DFT results

Calculations on the band of the O-H stretch of weakly hydrogen-bonded OH bonded to Si (mixed with the O-H stretch of OH bonded to Si; the higher in wavenumber of 2 such; one mode per cell) at the reacting site after the step O-SiMe3* + AlMe3 → O-AlMe2* + SiMe4 (earlier: SiMe3(NMe2) binds at O-H and loses NMe2 as HNMe2) on α-cristobalite SiO2(101) with a single-silanol density of 4.9 nm⁻² (slab model with a cell area of 1.6 nm²) with GGA-PBEsol (remark: not checked against measurements; the product may have lower forms; rough, from few k-points) yield a sum of the two in-plane components of the infrared intensity per cell of 430 km/mol.